Calculated properties

According to PET-MAD-S 1.6 (machine-learned potential), WS$_3$ (tungsten trisulfide) (P6/mmm) (remark: doubtful: it includes the strain energy of another functional's geometry) has a relative energy E$_{rel}$ (reference: P4/nmm structure) of -11.46 meV atom⁻¹. At the rev-vdW-DF2 level, FeSe (iron(II) selenide) (P6$_3$mc) (remark: doubtful) shows a relative energy E$_{rel}$ (reference: P4/nmm structure) of 343.7 meV atom⁻¹.